MACE-MPA-0+D3(BJ) (machine-learned potential) gives HfSeTe [P2/m, No. 10] ([100] axis strained uniaxially by -1.2%) a wavenumber of the lowest-lying optical phonon at the Brillouin zone centre (negative if imaginary) of 53.21 1/cm.